DFT results

When the (100) surface of PtNiGe (I-4m2) (7.7 Å film) is calculated with MACE-MPA-0 (machine-learned potential) (remark: doubtful), the γ_surf is 1.17 J/m^2.
We ran PET-MAD-S 1.6 (machine-learned potential) on a (001)-oriented surface of face-centered cubic titanium (8.1-Å-thick slab) and found that its γ_surf is 1.72 J/m^2. When Ti (P63/mmc) is measured, the mean surface energy is 1.7 J/m².
We ran DFT-PBE on a (001)-oriented surface of ε-dititanium nitride (4.5-Å-thick slab) (remark: doubtful: it includes the strain energy of another functional's geometry) and found that its γ_surf is 2.62 J/m^2.
We ran DFT (LDA) on a (010)-oriented surface of Fe2SbAsS2 (Pc) (5.8-Å-thick slab) (remark: doubtful: it includes the strain energy of another functional's geometry) and found that its γ_surf is 1.32 J/m^2.
We ran DFT-PBE on the (100) surface of TiVO4 (Cmmm) (6.4 Å film) (remark: doubtful: it includes the strain energy of another functional's geometry) and found that its γ_surf is 0.18 J/m^2.
We ran DFT (LDA) on the (0001) surface of Mn3Pt (P63/mmc) (7.9 Å film) (remark: doubtful) and found that its γ_surf is 3.06 J/m^2.
When a (100)-oriented surface of AgCuPdSn (Pmn21) (9.0-Å-thick slab) is calculated with DFT-PBEsol, the γ_surf is 1.02 J/m^2.
We ran DFT-r2SCAN on the (100) surface of Fe2AlB2 (Cmmm) (8.7 Å film) (remark: doubtful: it includes the strain energy of another functional's geometry) and found that its γ_surf is 3.24 J/m^2.